Computed values

HSE06-D3(BJ)//r2SCAN+rVV10 with a ωB97M-V cluster correction gives the reaction O-SiH2I* + OH → O-SiH2(OH)* + I (ligand's substitution by a radical; following O-H* + SiH2I2 → O-SiH2I* + HI; the grafted Si is bonded to one O of the surface) on hydroxylated (101) surface of α-cristobalite SiO2, 4.9 OH nm⁻², all single silanols (periodic surface cell, 1.63 nm²) (remark: not checked against measurements; no saddle was found) an overall energy barrier including desorption (largest rise from any state to a later one) of 0.24 eV.

ωB97M-V//ωB97X-D3(BJ) predicts that the gas-phase dissociative electron attachment e⁻ + Ru(EtCp)Me → Ru(EtCp)⁻ + CH3 (remark: not checked against measurements; a ground state's spin is unsure) has a thermodynamic threshold energy at 0 K of 2.59 eV.

transition-state theory on r2SCAN+rVV10 gives the reaction Mo(PhEt)2 → C16H19Mo* + H* (by C-H scission; Mo(PhEt)2 = bis(ethylbenzene)molybdenum) at a full inhibitor layer of acetylacetone (enol) (bound by Hacac → C5H7O2* + ½ H2; 2.7 per nm²) on bare W(110) (1.48 nm² cell, gas at 10 Pa) (remark: not checked against measurements; an unconfirmed saddle; assumes that the H is carried off; with estimated vibrations) a log10(net TOF / s⁻¹) at 150 °C, without competing reactions of -11.7, a log10(net TOF / s⁻¹) at 250 °C, without competing reactions of -10.1 and a log10(net TOF / s⁻¹) at 350 °C, without competing reactions of -8.9.

r2SCAN+rVV10//rev-vdW-DF2 gives the reaction CH3N(CH3)CH2C(CH2)O* + O* → CH3N(CH3)CHC(CH2)O* + OH* on the Cu(111) surface (remark: not checked against measurements) a reaction energy E_rxn, non-interacting separate adsorbates of -0.05 eV.

PBEsol gives the band of the O-H stretch of hydrogen-bonded OH bonded to two Al (one mode per cell) at the reacting site before the step O-H* + O-HfCl3* → (O)2HfCl2* + HCl (earlier: HfCl4 binds at O-H and loses Cl as HCl) on hydroxylated α-Al2O3(0001) surface with 15.3 bridging OH groups per nm² (supercell cross-section 1.4 nm²) (remark: not checked against measurements; rough, from few k-points) an infrared band strength per cell, summed over the two in-plane axes of 720 km/mol.

PBE0-D3(BJ)//ωB97X-D3(BJ) gives gaseous PdS⁺ (quartet, cation of: palladium monosulfide) (remark: the doublet is spin-contaminated, so the true gap may differ much) a doublet–quartet electronic energy gap (ED − EQ) of 0.25 eV.

r2SCAN gives an In atom (bonded to 6 O; 3.19 Å from the defect) at an O vacancy (charge 0; the missing O was bonded to 1 In and 3 Zn; nearest metals In at 1.6 Å, Zn at 1.8 Å, Zn at 2.2 Å, Zn at 2.6 Å and In at 3.2 Å) in amorphous InGaZnO4 (remark: not checked against measurements; a learned potential made the glass; with the core hole its sign may differ) an initial-state In 1s core-level binding energy shift relative to the In average in the defect-free film of 0.03 eV and an In 1s BE shift (initial state only, same atom, defective minus pristine) of 0.05 eV.

RPBE gives Cu substituting for Al at the coincidence interface of Al-terminated θ-CuAl2(001) with TiN(001) (0.72 nm² per antisite atom, 1:4 surface unit cells, rotation angle 0°, misfit strains of 0.3% and 0.3% taken up by TiN) (remark: not checked against measurements; an idealized interface, with no sites tried inside the TiN; the antisite atom relaxes over 1 Å off that site) a segregation energy at the most stable site, relative to a substitutional site in bulk CuAl2 (negative = favorable segregation) of -0.34 eV.